DFT results

1. ReSTe(001) [F-43m], 5.0 Å film: DFT-LDA (remark: doubtful: it includes the strain energy of another functional's geometry) surface energy 0.86 J/m²
2. lithium metasilicate(110) [Cmc21], 4.6 Å film: PET-OMAD-S (machine-learned potential) surface energy 1.57 J/m²
3. PtSeTe [P3m1], (11-20) surface, 3.9 Å film: DFT (PBEsol) surface energy 0.70 J/m²
4. Th2Ga(100) [I4/mcm], 11.2 Å film: LDA (VWN) (remark: doubtful: it includes the strain energy of another functional's geometry) surface energy 1.65 J/m²
5. SiC [P63/mmc], (10-10) surface, 7.4 Å film: MACE-MPA-0 (machine-learned potential) surface energy 1.65 J/m² [experimental value: SiC (hexagonal, P63mc): mean surface energy 3 J/m²]
6. ferroelectric orthorhombic zirconium dioxide(100), 7.9 Å film: DFT (PBEsol) (remark: doubtful: the cells may differ in a second way, such as a distortion that only some of them made, so their differences needn't come from the stated change) surface energy 1.36 J/m² [experimental value: ZrO2 (phase not stated): mean surface energy 0.6 J/m²]
7. GeSi3C3Sn(11-20) [P3m1], 5.0 Å film: r2SCAN meta-GGA surface energy 1.25 J/m²
8. PbSiC2(11-20) [P3m1], 3.4 Å film: PET-OMat-S (machine-learned potential) surface energy 0.79 J/m²
9. D023 zirconium trialuminide(100), 6.0 Å film: SevenNet-0 (machine-learned potential) surface energy 1.56 J/m²
10. In2AlAs3(010) [Imm2], 18.9 Å film: WC (remark: doubtful: it includes the strain energy of another functional's geometry) surface energy 0.58 J/m²
11. FeAl [Pm-3m], (110) surface, 8.0 Å film: PET-OMat-S (machine-learned potential) surface energy 1.84 J/m²
12. LiPt2Sn(10-10) [P63/mmc], 3.9 Å film: r²SCAN+SOC (remark: doubtful: it includes the strain energy of another functional's geometry) surface energy 1.34 J/m²
13. Zr4CN3 [R-3m], (11-20) surface, 4.9 Å film: DFT (PBE) surface energy 2.87 J/m²
14. Ru2ZnSi(110) [P4/mmm], 8.2 Å film: RPBE (remark: doubtful: it includes the strain energy of another functional's geometry) surface energy 1.62 J/m²
15. PtNiGe2(010) [Pmc21], 12.1 Å film: SevenNet-0 (machine-learned potential) surface energy 1.19 J/m²
16. In5NAs4(11-20) [R3m], 8.5 Å film: PET-MAD-S 1.6 (machine-learned potential) surface energy 0.42 J/m²
17. PtCu2(001) [I4/mmm], 19.6 Å film: MEAM (force field) surface energy 1.18 J/m²
18. titanium dioxide(010) [Pnma], 3.8 Å film: RPBE (remark: doubtful: it includes the strain energy of another functional's geometry) surface energy 0.20 J/m² [experimental value: TiO2 (rutile, P42/mnm): mean surface energy 2.2 J/m² (anhydrous surface)]
19. NaLiCl2(110) [P4/mmm], 5.4 Å film: DFT (PBEsol) surface energy 0.14 J/m²
20. lithium zinc germanate(010) [C2/m], 4.4 Å film: DFT (PBEsol) surface energy 1.41 J/m²
21. MnP-type iridium monosilicide(001) [Pnma], 9.4 Å film: DFT (PBEsol) surface energy 2.49 J/m²
22. C40 tantalum disilicide(0001), 6.6 Å film: PET-MAD-S 1.6 (machine-learned potential) surface energy 2.28 J/m²
23. ZrTa2C3(001) [I4/mmm], 20.3 Å film: MACE-MPA-0 (machine-learned potential) surface energy 2.10 J/m²
24. TaAl [P4/mmm], (110) surface, 9.9 Å film: DFT (PBE) (remark: doubtful: it includes the strain energy of another functional's geometry) surface energy 2.03 J/m²